Computed values

Si2Cl6 adsorbed on Si-terminated Mo3Si(110) precovered with 14.8 F per nm², 1.35 nm² cell by rev-vdW-DF2 (remark: the surface itself rearranges; the layer rearranges into a lower form than its reference; may include a further rebuilding of the surface) → longest Cl-Si bond length within the adsorbate 2.05 Å, Si-Si bond length within the adsorbate 2.34 Å